Relaxed structures from a DFT study of the reaction N-SiHCl2* + H → N-SiCl2* + H2 (hydrogen abstraction by a radical; following N-H* + SiHCl3 → N-SiHCl2* + HCl; the grafted Si is bonded to one NH of the surface) on β-Si3N4(0001) with 6.0 NH2 and 6.0 NH per nm²

They can include metastable forms, forms that only their symmetry keeps from distorting, and reference structures, such as a clean host or a free molecule. Many lattices were held, and may come from another functional. Learned potentials proposed many of the starting structures, and made any amorphous part.

A slab (2 Cl, 44 H, 69 N and 46 Si atoms, net moment 1 μB), relaxed in r2SCAN+rVV10 with the first 60 atoms held:
161
Lattice="13.1581 0 0 -6.5791 11.3953 0 0 0 25" pbc="T T F"
H 10.907 0.976 6
H 6.859 1.361 6
H 1.971 1.461 6
H 4.328 4.775 6
H 0.28 5.159 6
H 8.55 5.26 6
H -2.251 8.573 6
H 6.859 8.958 6
H 1.971 9.058 6
H 4.546 1.866 6.36
H -0.657 2.727 6.36
H 9.268 3.005 6.359
H -2.033 5.664 6.36
H 5.922 6.525 6.36
H 2.69 6.803 6.359
H 4.546 9.463 6.36
H -0.657 10.323 6.36
H -3.89 10.602 6.359
N 8.772 0 7.197
Si 10.487 0.212 7.197
Si 7.731 1.378 7.197
Si 1.52 2.207 7.197
N -0.203 2.392 7.197
N 4.609 2.426 7.197
N 8.752 2.779 7.197
N 2.193 3.798 7.197
Si 3.908 4.011 7.197
Si 1.152 5.177 7.197
Si 8.099 6.006 7.197
N -1.97 6.225 7.197
N 6.376 6.19 7.197
N 2.173 6.577 7.197
N -4.386 7.597 7.197
Si -2.672 7.809 7.197
Si 7.731 8.975 7.197
Si 1.52 9.804 7.197
N -0.203 9.989 7.197
N 4.609 10.023 7.197
N -4.406 10.375 7.197
N 4.386 0 8.649
N 10.985 1.02 8.649
N 1.97 1.372 8.649
N 6.782 1.406 8.649
Si 5.059 1.591 8.649
Si -1.152 2.42 8.649
Si 9.251 3.586 8.649
N -2.193 3.798 8.649
N 4.406 4.818 8.649
N 0.203 5.205 8.649
N 8.549 5.171 8.649
Si -1.52 5.39 8.649
Si 5.427 6.218 8.649
Si 2.672 7.384 8.649
N 4.386 7.597 8.649
N -2.173 8.617 8.649
N 1.97 8.969 8.649
N 6.782 9.003 8.649
Si 5.059 9.188 8.649
Si -1.152 10.017 8.649
Si -3.908 11.183 8.649
Si 10.493 0.201 10.103
Si 7.738 1.391 10.104
Si 1.505 2.208 10.102
N -0.22 2.391 10.095
N 4.62 2.414 10.096
N 8.76 2.792 10.095
N 2.193 3.798 10.132
Si 3.914 3.998 10.102
Si 1.158 5.188 10.102
Si 8.086 6.007 10.102
N -1.962 6.212 10.094
N 6.361 6.19 10.093
N 2.183 6.589 10.094
N -4.386 7.597 10.131
Si -2.665 7.797 10.102
Si 7.739 8.988 10.103
Si 1.504 9.804 10.097
N -0.219 9.988 10.093
N 4.616 10.01 10.096
N -4.4 10.391 10.095
N 2.193 11.394 10.137
Si -1.17 10.008 11.55
N 4.383 0.003 11.643
N 10.99 1.002 11.558
N 1.951 1.378 11.556
N 6.797 1.418 11.559
Si 5.078 1.588 11.557
Si -1.163 2.409 11.557
Si 9.245 3.602 11.557
N -2.194 3.799 11.647
N 4.411 4.803 11.555
N 0.216 5.225 11.557
N 8.531 5.175 11.556
Si -1.506 5.386 11.557
Si 5.421 6.205 11.556
Si 2.675 7.397 11.55
N 4.391 7.597 11.648
N -2.169 8.6 11.555
N 1.951 8.967 11.551
N 6.797 9.018 11.557
Si 5.079 9.185 11.556
Si -3.915 11.201 11.557
N -0.154 2.431 12.935
N 4.569 2.452 12.94
N 8.752 2.725 12.938
N 6.424 6.219 12.937
N -2.018 6.252 12.936
N 2.193 6.518 12.943
N -0.161 10.032 12.924
N 4.559 10.053 12.935
N -4.405 10.325 12.939
Si 10.481 0.235 13.028
Si 7.719 1.368 13.029
Si 1.539 2.212 13.02
Si 3.903 4.022 13.018
Si 1.144 5.158 13.02
Si 8.119 6.007 13.021
Si -2.681 7.826 13.021
Si 7.725 8.962 13.023
Si 1.528 9.823 12.992
N 2.197 3.801 13.178
N -4.386 7.598 13.182
N 2.194 11.394 13.199
H 4.152 1.82 13.625
H 9.508 2.681 13.625
H -0.492 3.111 13.618
H -2.434 5.62 13.622
H 2.989 6.396 13.577
H 6.085 6.9 13.617
H -3.648 10.28 13.622
H -0.501 10.708 13.609
H 4.248 9.42 13.667
H 1.786 7.893 14.225
N 10.92 1.153 14.416
N 6.726 1.281 14.433
N 2.103 1.381 14.424
N 4.332 4.941 14.416
N 0.147 5.104 14.425
N 8.681 5.177 14.425
N -2.236 8.73 14.423
N 1.964 8.893 14.396
N 6.724 8.889 14.428
H 11.9 1.376 14.525
H -0.522 5.853 14.547
H 1.794 0.428 14.559
H 6.06 2.018 14.61
H 8.373 4.225 14.569
H 5.31 5.155 14.558
H -1.254 8.929 14.559
H 6.092 9.655 14.616
H 10.526 0.815 15.285
H 7.192 0.973 15.277
H 2.039 1.915 15.282
H 3.887 4.645 15.275
H 0.65 4.928 15.286
H 8.645 5.713 15.282
H -2.666 8.414 15.282
H 7.202 8.602 15.272
Si 1.944 9.424 15.993
Cl 3.844 9.855 16.73
Cl 1.196 7.904 17.18

A slab (2 Cl, 44 H, 69 N and 46 Si atoms, net moment 1 μB), relaxed in r2SCAN+rVV10 with the first 60 atoms held:
161
Lattice="13.1581 0 0 -6.5791 11.3953 0 0 0 25" pbc="T T F"
H 10.907 0.976 6
H 6.859 1.361 6
H 1.971 1.461 6
H 4.328 4.775 6
H 0.28 5.159 6
H 8.55 5.26 6
H -2.251 8.573 6
H 6.859 8.958 6
H 1.971 9.058 6
H 4.546 1.866 6.36
H -0.657 2.727 6.36
H 9.268 3.005 6.359
H -2.033 5.664 6.36
H 5.922 6.525 6.36
H 2.69 6.803 6.359
H 4.546 9.463 6.36
H -0.657 10.323 6.36
H -3.89 10.602 6.359
N 8.772 0 7.197
Si 10.487 0.212 7.197
Si 7.731 1.378 7.197
Si 1.52 2.207 7.197
N -0.203 2.392 7.197
N 4.609 2.426 7.197
N 8.752 2.779 7.197
N 2.193 3.798 7.197
Si 3.908 4.011 7.197
Si 1.152 5.177 7.197
Si 8.099 6.006 7.197
N -1.97 6.225 7.197
N 6.376 6.19 7.197
N 2.173 6.577 7.197
N -4.386 7.597 7.197
Si -2.672 7.809 7.197
Si 7.731 8.975 7.197
Si 1.52 9.804 7.197
N -0.203 9.989 7.197
N 4.609 10.023 7.197
N -4.406 10.375 7.197
N 4.386 0 8.649
N 10.985 1.02 8.649
N 1.97 1.372 8.649
N 6.782 1.406 8.649
Si 5.059 1.591 8.649
Si -1.152 2.42 8.649
Si 9.251 3.586 8.649
N -2.193 3.798 8.649
N 4.406 4.818 8.649
N 0.203 5.205 8.649
N 8.549 5.171 8.649
Si -1.52 5.39 8.649
Si 5.427 6.218 8.649
Si 2.672 7.384 8.649
N 4.386 7.597 8.649
N -2.173 8.617 8.649
N 1.97 8.969 8.649
N 6.782 9.003 8.649
Si 5.059 9.188 8.649
Si -1.152 10.017 8.649
Si -3.908 11.183 8.649
Si 10.493 0.202 10.104
Si 7.738 1.391 10.104
Si 1.504 2.207 10.103
N -0.221 2.39 10.096
N 4.619 2.414 10.095
N 8.761 2.791 10.094
N 2.192 3.798 10.132
Si 3.914 3.998 10.102
Si 1.158 5.188 10.103
Si 8.087 6.006 10.102
N -1.961 6.212 10.095
N 6.362 6.189 10.093
N 2.183 6.589 10.094
N -4.385 7.597 10.131
Si -2.664 7.797 10.103
Si 7.74 8.987 10.101
Si 1.503 9.803 10.099
N -0.22 9.988 10.094
N 4.617 10.011 10.094
N -4.4 10.391 10.095
N 2.192 11.393 10.138
N 4.382 0.003 11.643
N 10.986 1.002 11.56
N 1.948 1.378 11.557
N 6.798 1.418 11.558
Si 5.078 1.587 11.556
Si -1.164 2.408 11.559
Si 9.247 3.602 11.557
N -2.192 3.8 11.647
N 4.41 4.802 11.554
N 0.217 5.227 11.559
N 8.532 5.175 11.556
Si -1.505 5.387 11.558
Si 5.421 6.204 11.555
Si 2.676 7.397 11.55
N 4.392 7.597 11.646
N -2.169 8.6 11.556
N 1.946 8.966 11.555
N 6.799 9.016 11.555
Si 5.082 9.184 11.551
Si -1.171 10.008 11.552
Si -3.915 11.201 11.557
N -0.158 2.426 12.939
N 4.564 2.452 12.935
N 8.755 2.722 12.935
N 6.425 6.219 12.935
N -2.017 6.253 12.938
N 2.204 6.514 12.944
N -0.165 10.029 12.93
N 4.563 10.055 12.927
N -4.405 10.324 12.939
Si 10.476 0.231 13.027
Si 7.717 1.369 13.031
Si 1.537 2.211 13.022
Si 3.9 4.02 13.017
Si 1.145 5.16 13.021
Si 8.12 6.007 13.021
Si -2.679 7.827 13.025
Si 7.726 8.961 13.021
Si 1.521 9.82 12.998
N 2.195 3.801 13.179
N -4.385 7.598 13.184
N 2.19 11.392 13.202
H 4.154 1.819 13.623
H 9.502 2.691 13.63
H -0.498 3.103 13.623
H -2.431 5.619 13.624
H 3.011 6.371 13.561
H 6.082 6.896 13.619
H -3.646 10.278 13.621
H -0.508 10.701 13.619
H 4.255 9.416 13.654
H 1.906 7.881 14.208
N 10.919 1.125 14.432
N 6.715 1.301 14.422
N 2.102 1.381 14.425
N 4.331 4.941 14.411
N 0.149 5.109 14.427
N 8.679 5.174 14.426
N -2.24 8.729 14.428
N 1.964 8.893 14.397
N 6.722 8.895 14.428
H -0.52 5.858 14.549
H 1.799 0.426 14.559
H 11.899 1.341 14.558
H 6.047 2.04 14.587
H 8.361 4.226 14.572
H 5.305 5.16 14.564
H -1.263 8.936 14.585
H 6.111 9.68 14.608
H 10.497 0.795 15.291
H 7.129 0.953 15.276
H 2.047 1.912 15.284
H 3.86 4.691 15.27
H 0.65 4.925 15.287
H 8.644 5.712 15.281
H -2.693 8.434 15.282
H 7.208 8.618 15.272
Si 2.406 9.39 15.937
Cl 2.946 7.712 17.016
Cl 0.867 10.325 16.983

A slab (2 Cl, 44 H, 69 N and 46 Si atoms, net moment 1 μB), relaxed in r2SCAN+rVV10 with the first 60 atoms held:
161
Lattice="13.1581 0 0 -6.5791 11.3953 0 0 0 25" pbc="T T F"
H 10.907 0.976 6
H 6.859 1.361 6
H 1.971 1.461 6
H 4.328 4.775 6
H 0.28 5.159 6
H 8.55 5.26 6
H -2.251 8.573 6
H 6.859 8.958 6
H 1.971 9.058 6
H 4.546 1.866 6.36
H -0.657 2.727 6.36
H 9.268 3.005 6.359
H -2.033 5.664 6.36
H 5.922 6.525 6.36
H 2.69 6.803 6.359
H 4.546 9.463 6.36
H -0.657 10.323 6.36
H -3.89 10.602 6.359
N 8.772 0 7.197
Si 10.487 0.212 7.197
Si 7.731 1.378 7.197
Si 1.52 2.207 7.197
N -0.203 2.392 7.197
N 4.609 2.426 7.197
N 8.752 2.779 7.197
N 2.193 3.798 7.197
Si 3.908 4.011 7.197
Si 1.152 5.177 7.197
Si 8.099 6.006 7.197
N -1.97 6.225 7.197
N 6.376 6.19 7.197
N 2.173 6.577 7.197
N -4.386 7.597 7.197
Si -2.672 7.809 7.197
Si 7.731 8.975 7.197
Si 1.52 9.804 7.197
N -0.203 9.989 7.197
N 4.609 10.023 7.197
N -4.406 10.375 7.197
N 4.386 0 8.649
N 10.985 1.02 8.649
N 1.97 1.372 8.649
N 6.782 1.406 8.649
Si 5.059 1.591 8.649
Si -1.152 2.42 8.649
Si 9.251 3.586 8.649
N -2.193 3.798 8.649
N 4.406 4.818 8.649
N 0.203 5.205 8.649
N 8.549 5.171 8.649
Si -1.52 5.39 8.649
Si 5.427 6.218 8.649
Si 2.672 7.384 8.649
N 4.386 7.597 8.649
N -2.173 8.617 8.649
N 1.97 8.969 8.649
N 6.782 9.003 8.649
Si 5.059 9.188 8.649
Si -1.152 10.017 8.649
Si -3.908 11.183 8.649
Si 10.493 0.201 10.103
Si 7.738 1.39 10.103
Si 1.505 2.208 10.102
N -0.22 2.392 10.095
N 4.618 2.414 10.094
N 8.761 2.791 10.095
N 2.192 3.799 10.132
Si 3.914 3.998 10.101
Si 1.158 5.188 10.102
Si 8.088 6.007 10.102
N -1.961 6.212 10.094
N 6.362 6.189 10.093
N 2.184 6.588 10.092
N -4.385 7.598 10.132
Si -2.664 7.798 10.103
Si 7.739 8.988 10.102
Si 1.504 9.803 10.1
N -0.219 9.988 10.094
N 4.616 10.009 10.096
N -4.4 10.391 10.095
N 2.193 11.393 10.135
Si 2.679 7.395 11.546
N 4.382 0.004 11.642
N 10.992 1 11.558
N 1.949 1.379 11.557
N 6.795 1.422 11.556
Si 5.076 1.588 11.555
Si -1.163 2.408 11.558
Si 9.247 3.602 11.557
N -2.192 3.799 11.646
N 4.413 4.8 11.555
N 0.218 5.23 11.559
N 8.533 5.176 11.556
Si -1.505 5.387 11.557
Si 5.423 6.203 11.555
N 4.393 7.595 11.644
N -2.167 8.6 11.557
N 1.945 8.963 11.557
N 6.797 9.019 11.557
Si 5.079 9.184 11.555
Si -1.17 10.01 11.552
Si -3.916 11.202 11.557
N -0.155 2.429 12.937
N 4.568 2.449 12.94
N 8.755 2.727 12.938
N 6.426 6.22 12.936
N -2.02 6.251 12.937
N 2.211 6.513 12.944
N -0.166 10.041 12.929
N 4.551 10.048 12.933
N -4.405 10.325 12.939
Si 10.476 0.231 13.026
Si 7.72 1.371 13.024
Si 1.538 2.213 13.021
Si 3.905 4.018 13.018
Si 1.147 5.16 13.021
Si 8.12 6.008 13.021
Si -2.68 7.826 13.022
Si 7.726 8.962 13.022
Si 1.523 9.83 12.997
N 8.77 0.003 13.177
N 2.198 3.802 13.178
N -4.386 7.599 13.184
H 4.147 1.817 13.623
H 9.51 2.681 13.624
H -0.497 3.103 13.624
H -2.442 5.618 13.619
H 3.023 6.357 13.553
H 6.085 6.901 13.617
H -3.647 10.282 13.623
H -0.503 10.728 13.607
H 4.229 9.417 13.663
H 1.913 7.876 14.097
N 10.915 1.13 14.426
N 6.73 1.285 14.432
N 2.104 1.383 14.425
N 4.332 4.942 14.411
N 0.148 5.115 14.423
N 8.682 5.177 14.425
N -2.239 8.727 14.426
N 1.967 8.875 14.39
N 6.722 8.895 14.428
H -0.535 5.854 14.527
H 1.794 0.431 14.563
H 11.893 1.348 14.558
H 6.057 2.021 14.588
H 8.376 4.224 14.566
H 5.306 5.162 14.564
H -1.262 8.946 14.567
H 6.1 9.674 14.598
H 10.482 0.807 15.282
H 7.224 1.04 15.282
H 2.047 1.919 15.282
H 3.861 4.689 15.269
H 0.651 4.962 15.289
H 8.637 5.711 15.283
H -2.669 8.412 15.286
H 7.211 8.634 15.274
Si 1.51 9.065 16.002
Cl 2.379 10.748 16.868
Cl 2.146 7.399 17.058

A slab (2 Cl, 44 H, 69 N and 46 Si atoms, net moment 1 μB), relaxed in r2SCAN+rVV10 with the first 60 atoms held:
161
Lattice="13.1581 0 0 -6.5791 11.3953 0 0 0 25" pbc="T T F"
H 10.907 0.976 6
H 6.859 1.361 6
H 1.971 1.461 6
H 4.328 4.775 6
H 0.28 5.159 6
H 8.55 5.26 6
H -2.251 8.573 6
H 6.859 8.958 6
H 1.971 9.058 6
H 4.546 1.866 6.36
H -0.657 2.727 6.36
H 9.268 3.005 6.359
H -2.033 5.664 6.36
H 5.922 6.525 6.36
H 2.69 6.803 6.359
H 4.546 9.463 6.36
H -0.657 10.323 6.36
H -3.89 10.602 6.359
N 8.772 0 7.197
Si 10.487 0.212 7.197
Si 7.731 1.378 7.197
Si 1.52 2.207 7.197
N -0.203 2.392 7.197
N 4.609 2.426 7.197
N 8.752 2.779 7.197
N 2.193 3.798 7.197
Si 3.908 4.011 7.197
Si 1.152 5.177 7.197
Si 8.099 6.006 7.197
N -1.97 6.225 7.197
N 6.376 6.19 7.197
N 2.173 6.577 7.197
N -4.386 7.597 7.197
Si -2.672 7.809 7.197
Si 7.731 8.975 7.197
Si 1.52 9.804 7.197
N -0.203 9.989 7.197
N 4.609 10.023 7.197
N -4.406 10.375 7.197
N 4.386 0 8.649
N 10.985 1.02 8.649
N 1.97 1.372 8.649
N 6.782 1.406 8.649
Si 5.059 1.591 8.649
Si -1.152 2.42 8.649
Si 9.251 3.586 8.649
N -2.193 3.798 8.649
N 4.406 4.818 8.649
N 0.203 5.205 8.649
N 8.549 5.171 8.649
Si -1.52 5.39 8.649
Si 5.427 6.218 8.649
Si 2.672 7.384 8.649
N 4.386 7.597 8.649
N -2.173 8.617 8.649
N 1.97 8.969 8.649
N 6.782 9.003 8.649
Si 5.059 9.188 8.649
Si -1.152 10.017 8.649
Si -3.908 11.183 8.649
Si 10.492 0.202 10.103
Si 7.738 1.391 10.103
Si 1.504 2.208 10.103
N -0.221 2.39 10.096
N 4.619 2.414 10.094
N 8.76 2.791 10.094
N 2.192 3.799 10.131
Si 3.914 3.998 10.101
Si 1.158 5.188 10.102
Si 8.087 6.007 10.102
N -1.961 6.212 10.094
N 6.362 6.19 10.093
N 2.183 6.59 10.094
N -4.384 7.597 10.13
Si -2.664 7.797 10.103
Si 7.741 8.987 10.101
Si 1.503 9.803 10.1
N -0.22 9.988 10.094
N 4.617 10.011 10.095
N -4.4 10.391 10.094
N 2.192 11.393 10.136
Si 2.676 7.398 11.55
N 4.382 0.004 11.641
N 10.985 1.002 11.559
N 1.949 1.378 11.557
N 6.798 1.419 11.557
Si 5.078 1.588 11.556
Si -1.164 2.408 11.559
Si 9.246 3.601 11.556
N -2.193 3.799 11.646
N 4.41 4.803 11.554
N 0.216 5.226 11.558
N 8.532 5.175 11.555
Si -1.506 5.386 11.557
Si 5.421 6.204 11.555
N 4.391 7.598 11.647
N -2.168 8.6 11.556
N 1.946 8.968 11.558
N 6.799 9.015 11.555
Si 5.082 9.185 11.551
Si -1.17 10.009 11.551
Si -3.915 11.202 11.556
N -0.158 2.423 12.939
N 4.565 2.454 12.935
N 8.754 2.723 12.934
N 6.426 6.22 12.935
N -2.019 6.252 12.936
N 2.201 6.514 12.944
N -0.164 10.035 12.929
N 4.57 10.059 12.928
N -4.405 10.325 12.938
Si 10.477 0.232 13.028
Si 7.717 1.368 13.03
Si 1.537 2.21 13.022
Si 3.9 4.021 13.017
Si 1.143 5.158 13.02
Si 8.121 6.007 13.02
Si -2.679 7.826 13.023
Si 7.727 8.961 13.02
Si 1.521 9.824 13.004
N 2.195 3.801 13.178
N -4.385 7.598 13.184
N 2.192 11.393 13.201
H 4.157 1.821 13.625
H 9.504 2.69 13.626
H -0.501 3.094 13.628
H -2.433 5.619 13.622
H 3.008 6.37 13.562
H 6.082 6.895 13.619
H -3.647 10.28 13.621
H -0.506 10.709 13.617
H 4.291 9.423 13.668
H 1.866 7.867 14.159
N 10.915 1.127 14.433
N 6.718 1.299 14.424
N 2.104 1.382 14.425
N 4.33 4.945 14.409
N 0.146 5.11 14.426
N 8.679 5.174 14.424
N -2.233 8.729 14.424
N 1.935 8.872 14.397
N 6.725 8.895 14.431
H -0.522 5.863 14.539
H 1.797 0.429 14.565
H 11.891 1.338 14.583
H 6.056 2.042 14.591
H 8.362 4.225 14.568
H 5.306 5.158 14.563
H -1.253 8.935 14.563
H 6.124 9.684 14.623
H 10.45 0.852 15.289
H 7.152 0.963 15.273
H 2.056 1.917 15.282
H 3.857 4.7 15.268
H 0.656 4.952 15.287
H 8.641 5.71 15.281
H -2.666 8.422 15.285
H 7.217 8.61 15.269
Si 2.503 9.224 15.936
Cl 2.577 7.447 16.999
Cl 1.269 10.529 16.99

A slab (2 Cl, 44 H, 69 N and 46 Si atoms, net moment 1 μB), relaxed in r2SCAN+rVV10 with the first 60 atoms held:
161
Lattice="13.1581 0 0 -6.5791 11.3953 0 0 0 25" pbc="T T F"
H 10.907 0.976 6
H 6.859 1.361 6
H 1.971 1.461 6
H 4.328 4.775 6
H 0.28 5.159 6
H 8.55 5.26 6
H -2.251 8.573 6
H 6.859 8.958 6
H 1.971 9.058 6
H 4.546 1.866 6.36
H -0.657 2.727 6.36
H 9.268 3.005 6.359
H -2.033 5.664 6.36
H 5.922 6.525 6.36
H 2.69 6.803 6.359
H 4.546 9.463 6.36
H -0.657 10.323 6.36
H -3.89 10.602 6.359
N 8.772 0 7.197
Si 10.487 0.212 7.197
Si 7.731 1.378 7.197
Si 1.52 2.207 7.197
N -0.203 2.392 7.197
N 4.609 2.426 7.197
N 8.752 2.779 7.197
N 2.193 3.798 7.197
Si 3.908 4.011 7.197
Si 1.152 5.177 7.197
Si 8.099 6.006 7.197
N -1.97 6.225 7.197
N 6.376 6.19 7.197
N 2.173 6.577 7.197
N -4.386 7.597 7.197
Si -2.672 7.809 7.197
Si 7.731 8.975 7.197
Si 1.52 9.804 7.197
N -0.203 9.989 7.197
N 4.609 10.023 7.197
N -4.406 10.375 7.197
N 4.386 0 8.649
N 10.985 1.02 8.649
N 1.97 1.372 8.649
N 6.782 1.406 8.649
Si 5.059 1.591 8.649
Si -1.152 2.42 8.649
Si 9.251 3.586 8.649
N -2.193 3.798 8.649
N 4.406 4.818 8.649
N 0.203 5.205 8.649
N 8.549 5.171 8.649
Si -1.52 5.39 8.649
Si 5.427 6.218 8.649
Si 2.672 7.384 8.649
N 4.386 7.597 8.649
N -2.173 8.617 8.649
N 1.97 8.969 8.649
N 6.782 9.003 8.649
Si 5.059 9.188 8.649
Si -1.152 10.017 8.649
Si -3.908 11.183 8.649
Si 10.491 0.202 10.103
Si 7.737 1.39 10.103
Si 1.504 2.208 10.102
N -0.221 2.391 10.096
N 4.619 2.414 10.095
N 8.76 2.791 10.094
N 2.192 3.799 10.131
Si 3.913 3.998 10.101
Si 1.158 5.188 10.102
Si 8.086 6.006 10.102
N -1.961 6.212 10.094
N 6.361 6.19 10.094
N 2.182 6.59 10.095
N -4.384 7.596 10.129
Si -2.664 7.797 10.102
Si 7.741 8.986 10.1
Si 1.504 9.804 10.101
N -0.22 9.988 10.094
N 4.617 10.011 10.095
N -4.4 10.39 10.094
N 2.192 11.393 10.134
Si 5.083 9.184 11.549
N 4.382 0.004 11.642
N 10.983 1.005 11.557
N 1.949 1.378 11.556
N 6.797 1.418 11.557
Si 5.078 1.588 11.557
Si -1.165 2.408 11.558
Si 9.245 3.6 11.556
N -2.194 3.798 11.647
N 4.409 4.803 11.554
N 0.215 5.223 11.557
N 8.531 5.174 11.555
Si -1.507 5.386 11.556
Si 5.419 6.204 11.555
Si 2.673 7.399 11.552
N 4.39 7.598 11.649
N -2.169 8.6 11.556
N 1.947 8.969 11.559
N 6.8 9.01 11.554
Si -1.171 10.009 11.551
Si -3.915 11.202 11.556
N -0.159 2.419 12.939
N 4.566 2.455 12.937
N 8.752 2.722 12.936
N 6.425 6.218 12.935
N -2.019 6.252 12.935
N 2.193 6.516 12.944
N -0.165 10.032 12.929
N 4.581 10.065 12.923
N -4.407 10.325 12.938
Si 10.479 0.234 13.026
Si 7.718 1.365 13.029
Si 1.536 2.209 13.021
Si 3.899 4.022 13.018
Si 1.141 5.157 13.019
Si 8.12 6.006 13.021
Si -2.68 7.826 13.022
Si 7.726 8.961 13.019
Si 1.522 9.825 13.006
N 2.194 3.8 13.177
N -4.386 7.597 13.183
N 2.195 11.393 13.193
H 4.157 1.822 13.626
H 9.503 2.689 13.626
H -0.503 3.089 13.629
H -2.432 5.619 13.622
H 2.993 6.384 13.571
H 6.077 6.888 13.621
H -3.649 10.279 13.621
H -0.508 10.702 13.619
H 4.357 9.438 13.688
H 1.804 7.882 14.193
N 10.91 1.118 14.438
N 6.72 1.286 14.425
N 2.103 1.381 14.425
N 4.328 4.946 14.411
N 0.144 5.104 14.425
N 8.678 5.174 14.425
N -2.237 8.728 14.425
N 1.911 8.885 14.416
N 6.727 8.898 14.433
H -0.523 5.855 14.544
H 1.799 0.427 14.562
H 11.883 1.331 14.605
H 6.059 2.03 14.596
H 8.363 4.224 14.571
H 5.304 5.151 14.569
H -1.257 8.928 14.573
H 6.154 9.704 14.643
H 10.42 0.865 15.287
H 7.172 0.966 15.272
H 2.053 1.915 15.282
H 3.854 4.695 15.269
H 0.652 4.937 15.285
H 8.646 5.711 15.282
H -2.681 8.422 15.281
H 7.22 8.592 15.263
Si 2.693 9.196 15.87
Cl 1.838 10.766 16.94
Cl 2.558 7.488 17.034
